crystal & case & theory & remark & change in adsorption energy from the clean surface (positive if weaker) [eV] \\
\hline
CH3O adsorbed on Ru(10-15) precovered with 1.8 (EtCp) per nm² & 1.69 nm² cell & rev-vdW-DF2 & this method missed its lab check on clean surfaces; the clean surface's cell may differ in width & 0.09 \\
Ni(CO)$_{4}$ on Al/Ni-terminated NiAl(110) in the presence of preadsorbed nickel (22.4 × 10¹⁴ atoms/cm²) & 0.94 nm² cell & optB88-vdW//rev-vdW-DF2 & the same calculation in rev-vdW-DF2 missed its lab check on clean surfaces; the surface itself rearranges; an adsorbed state may be short-lived; it may split as it lands & -1.06 \\
Al(CH3)3 adsorbed on Mo(110) precovered with 5.3 I per nm² & 1.12 nm² cell & RPBE//rev-vdW-DF2 & the same calculation in rev-vdW-DF2 missed its lab check on clean surfaces; an adsorbed state may be short-lived; it binds differently on the clean surface & 0.74 \\
Ir(acac)3 on Ir(111) precovered with 23.6 × 10¹⁴ B atoms/cm² & 1.61 nm² cell, acac: acetylacetonate & r²SCAN+rVV10//rev-vdW-DF2 & the same calculation in rev-vdW-DF2 missed its lab check on clean surfaces; the search may have missed a lower arrangement of the layer; the clean surface was searched harder than the layer & 1.15 \\
MoO$_{2}$Br$_{2}$ adsorbed on the CH$_{3}$-precovered Si-terminated Mo$_{3}$Si(110) surface (7.4 CH$_{3}$/nm²) & 1.35 nm² cell & optB88-vdW//rev-vdW-DF2 & the same calculation in rev-vdW-DF2 missed its lab check on clean surfaces; the surface itself rearranges; the layer rearranges into a higher form than its reference, and a lower one may exist; it may split as it lands; the layer has a lower arrangement that the search missed & 3.06 \\
SiH$_{3}$CH$_{3}$(ads) on TiSi$_{2}$(111) (C54 phase, Si-terminated, precovered with CH$_{3}$CH(CH$_{3}$)O at 4.4 × 10¹⁴ cm⁻²) & 1.36 nm² cell & RPBE//rev-vdW-DF2 & the same calculation in rev-vdW-DF2 missed its lab check on clean surfaces; the surface itself rearranges; the layer rearranges into a lower form than its reference; an adsorbed state may be short-lived; the search may have missed a lower arrangement of the layer; it binds differently on the clean surface & -0.08 \\
Rh(MeCp)(chd) adsorbed on Rh(211) precovered with 7.3 CO per nm² & 1.78 nm² cell, chd: 1,3-cyclohexadiene & rev-vdW-DF2 & this method missed its lab check on clean surfaces; an adsorbate's ring lies on the surface, and has nearly left its metal & 0.76 \\